According to DFT-PBEsol, the solute W on the (111) surface of cubic Rh (rhodium metal) [#225] (unreconstructed, with the B step (close-packed, with a triangular microfacet), on the vicinal (332) surface with terraces 12.3 Å wide, one W per 8.0 Å of step, with W attached to the step as an adatom) has a vertical position with respect to the bulk-terminated step edge (positive upward) of -0.24 Å, an in-plane offset Δx from the unrelaxed step edge in the step-down direction of 2.13 Å and a minimum W-Rh distance of 2.43 Å.